{"compound": "Sr4SbTe3", "space_group": "No. 221", "system": "Pb dopant on a Sb site, 1 out of 4", "method": "HSE", "DOS within ~0.4 eV of E_F [states/eV per atom]": 0.369}
{"compound": "Pd5InGe", "space_group": "P4/mmm", "system": "neutral Ge vacancy, 28-atom cell", "method": "GGA-PBEsol", "DOS within ~0.4 eV of E_F [states/eV per atom]": 0.560}
{"compound": "PtCoO2", "space_group": "No. 166", "system": "Zr dopant on a Pt site, 1 out of 7", "method": "r²SCAN", "DOS within ~0.4 eV of E_F [states/eV per atom]": 0.284}
{"compound": "Sc5Sn3", "space_group": "P63/mcm", "method": "r²SCAN+rVV10", "DOS within ~0.4 eV of E_F [states/eV per atom]": 0.660}
{"compound": "V2N", "space_group": "P42/mnm", "method": "r²SCAN", "DOS within ~0.4 eV of E_F [states/eV per atom]": 0.810}
{"compound": "LaZnC", "space_group": "No. 12", "system": "Ga dopant on a Zn site, 1 out of 8", "method": "vdW-DF-C09", "DOS within ~0.4 eV of E_F [states/eV per atom]": 0.648}
{"compound": "ordered PtS0.25Se1.25Te0.5", "space_group": "No. 156", "system": "P dopant on a Se site (site 1 of 5), 1 out of 15", "method": "rVV10", "DOS within ~0.4 eV of E_F [states/eV per atom]": 0.326}
{"compound": "Ti3NbCo4Si4", "space_group": "No. 6", "method": "r²SCAN", "DOS within ~0.4 eV of E_F [states/eV per atom]": 0.614, "E_mix (ref. NbCoSi and TiCoSi, both R-3m) [meV/atom]": -0.123}
{"compound": "CaPdSi", "space_group": "No. 14", "system": "Pt dopant on a Pd site, 1 out of 8", "method": "BEEF-vdW", "DOS within ~0.4 eV of E_F [states/eV per atom]": 0.377}
{"compound": "CaMg2Cu2", "space_group": "No. 12", "system": "neutral Mg-on-Cu antisite defect, 45-site supercell", "method": "HSE", "DOS within ~0.4 eV of E_F [states/eV per atom]": 0.367}
{"compound": "Ca2TiVO6", "space_group": "No. 12", "system": "neutral Ca monovacancy, 40-site supercell", "method": "GGA-PBEsol", "DOS within ~0.4 eV of E_F [states/eV per atom]": 0.253, "spin polarization around the Fermi energy [%]": 26.38, "total spin magnetic moment of the cell [μB]": 1.254, "largest local spin magnetic moment μ_spin [μB]": 0.231}
{"compound": "Cu3SbS4", "space_group": "No. 31", "system": "Bi dopant on a Cu site (site 1 of 2), 1 out of 12", "method": "GGA-PBEsol", "DOS within ~0.4 eV of E_F [states/eV per atom]": 0.342}
{"compound": "Ta2NbSi3C6", "space_group": "No. 156", "system": "neutral Nb-on-Si antisite defect (site 1 of 3), 36-site supercell", "method": "r²SCAN", "DOS within ~0.4 eV of E_F [states/eV per atom]": 0.175}
{"compound": "PtCo2Rh3Al6", "space_group": "Cmmm", "method": "GGA-PBEsol", "DOS within ~0.4 eV of E_F [states/eV per atom]": 0.436, "spin polarization around the Fermi energy [%]": 11.97, "largest local spin magnetic moment μ_spin [μB]": 0.447, "E_mix (ref. PtCo5Al6 and PtRh5Al6, both Cmmm) [meV/atom]": 12.11}
{"compound": "Y8Ni4AlGa3", "space_group": "I4/mmm", "method": "GGA-PBEsol", "DOS within ~0.4 eV of E_F [states/eV per atom]": 0.639, "E_mix (ref. Y2NiGa and Y2NiAl, both P4/mmm) [meV/atom]": 1.329}
{"compound": "Hf4NiGe4", "space_group": "No. 12", "system": "vanadium dopant on a Hf site (14-fold site), 1 out of 12", "method": "r²SCAN", "DOS within ~0.4 eV of E_F [states/eV per atom]": 0.433}
{"compound": "HfZr2CrN4", "space_group": "No. 119", "method": "HSE", "DOS within ~0.4 eV of E_F [states/eV per atom]": 0.235, "spin polarization around the Fermi energy [%]": 18.44, "largest local spin magnetic moment μ_spin [μB]": 3.079}
{"compound": "Ag3In", "space_group": "No. 12", "system": "neutral N interstitial, 32-site supercell", "method": "HSE", "DOS within ~0.4 eV of E_F [states/eV per atom]": 0.239}
{"compound": "Zr3Nb5C4N4", "space_group": "No. 1", "system": "neutral C-on-N antisite defect (site 2 of 4), 32-site supercell", "method": "GGA-PBEsol", "DOS within ~0.4 eV of E_F [states/eV per atom]": 0.338}
{"compound": "Pt9Pd2Au", "space_group": "No. 123", "system": "neutral Pt monovacancy (site 2 of 4), 24-site supercell", "method": "GGA-PBEsol", "DOS within ~0.4 eV of E_F [states/eV per atom]": 1.379}
{"compound": "Ba2BiAs5", "space_group": "No. 8", "method": "DFT-LDA", "DOS within ~0.4 eV of E_F [states/eV per atom]": 0.184}
{"compound": "C15 NbCo2", "space_group": "No. 227", "method": "vdW-DF-C09", "DOS within ~0.4 eV of E_F [states/eV per atom]": 1.544}
{"compound": "Pd6Au5Zn", "space_group": "Immm", "system": "Pt substituting for Au (site 2 of 3), 6.67% Pt", "method": "r²SCAN", "remark": "doubtful: it relaxed to a cell whose proportions differ from the given one's by over 8%", "DOS within ~0.4 eV of E_F [states/eV per atom]": 0.688}
{"compound": "Zr3Ta2C5", "space_group": "No. 12", "method": "vdW-DF-cx", "DOS within ~0.4 eV of E_F [states/eV per atom]": 0.266}
{"compound": "Ca3Mg2Au3", "space_group": "No. 193", "system": "neutral Au monovacancy, 32-site supercell", "method": "r²SCAN+SOC", "DOS within ~0.4 eV of E_F [states/eV per atom]": 0.506}
{"compound": "Fe6Pt2PdNi", "space_group": "No. 99", "system": "Ga dopant on a Pt site (site 2 of 2), dopant: Ga, 12.5%", "method": "r²SCAN", "DOS within ~0.4 eV of E_F [states/eV per atom]": 0.667, "spin polarization around the Fermi energy [%]": -58.57, "total spin magnetic moment of the cell [μB]": 78.75, "largest local spin magnetic moment μ_spin [μB]": 3.214}
{"compound": "NiTa2S6", "system": "sheet", "method": "SOGGA", "remark": "doubtful", "DOS within ~0.4 eV of E_F [states/eV per atom]": 0.182}
{"compound": "Sc3Cu2Ga3", "space_group": "No. 63", "system": "Hf dopant on a Sc site (next to 4 Cu, 7 Ga and 4 Sc), 1 out of 18", "method": "vdW-DF-cx", "DOS within ~0.4 eV of E_F [states/eV per atom]": 0.655}
{"compound": "Sc10Ga3Bi3", "space_group": "No. 189", "system": "neutral O interstitial, 32-site supercell", "method": "HSE", "DOS within ~0.4 eV of E_F [states/eV per atom]": 0.472}
{"compound": "Ag2Cu3", "space_group": "P42/m", "system": "neutral Ag-on-Cu antisite (next to 6 Ag and 6 Cu), 30-atom cell", "method": "vdW-DF2", "DOS within ~0.4 eV of E_F [states/eV per atom]": 0.267}
{"compound": "Sn2Si5C", "space_group": "No. 6", "method": "optB86b-vdW", "DOS within ~0.4 eV of E_F [states/eV per atom]": 0.228}
{"compound": "β-Ti3Au", "space_group": "No. 223", "method": "TASK", "DOS within ~0.4 eV of E_F [states/eV per atom]": 0.874}